Q: What does PBE0-D3(BJ)//ωB97X-D3(BJ) give for gaseous LaF (name: lanthanum monofluoride)?
A: The electronic energy of the triplet relative to the singlet is 0.03 eV.

Task: estimate the PBE0-D3(BJ)//ωB97X-D3(BJ) result for gaseous RhCl4⁺ (singlet, cation of: rhodium tetrachloride).
Answer: electronic energy of the triplet relative to the singlet 0.39 eV

Q: What does r2SCAN-D4//ωB97X-D3(BJ) give for gaseous MoO(NH2)2 (name: diamidooxomolybdenum) (remark: a ground state's spin is unsure)?
A: The electronic energy of the triplet relative to the singlet is -0.09 eV.

Q: What does ωB97M-V//ωB97X-D3(BJ) give for gaseous Ru(CO)2(PH3) (name: dicarbonyl(phosphine)ruthenium)?
A: The electronic energy of the triplet relative to the singlet is 0.32 eV.